Calculations on I2Lu2Pb (space group No. 166) with optB88-vdW (remark: doubtful: the gap is so narrow that the bands may be crossed or inverted) yield a theoretical Eg (direct) of 0.600 eV.